| Crystal | Symmetry | Case | Method | Remark | Result |
|---|---|---|---|---|---|
| chalcopyrite zinc tin diarsenide | - | Cu_Zn defect, substitution level 1/8 | r2SCAN meta-GGA | - | energy of substitution 0.97 eV |
| triclinic Ta2MnF12 | P-1, triclinic | isolated sheet, 2 layers thick | r2SCAN+rVV10 | - | computed energy gap 3.42 eV |
| ZnMoN2 | P63mc | - | PBEsol+DMFT | - | largest long-lived d-shell local moment in the paramagnetic state 0.000 μB; maximum instantaneous local moment of a d shell 1.658 μB |
| monoclinic Sc2Y3 | C2/c, monoclinic | (001) facet, d_slab = 12.4 Å | N12 | - | electronic density of states near the Fermi level (within about 0.2 eV) 2.049 states/eV per atom |
| cubic Cu4PdSb | F-43m, cubic | - | HSE06 hybrid DFT | - | electronic density of states near the Fermi level (within about 0.4 eV) 0.331 states/eV per atom |
| monoclinic TaNa2CsSe3S | Cm, monoclinic | - | HSE06 hybrid DFT | - | E_form -1.21 eV/atom |
| trigonal AlGa2As3 | P3m1, trigonal | - | r2SCAN meta-GGA | - | computed largest gap near EF 1.254 eV; computed HOMO-LUMO energy gap ΔEHL 1.254 eV |
| Bi2Se2Te | R3m | sheet, 3 layers | DFT-LDA | doubtful | E_vac − E_CBM 4.59 eV |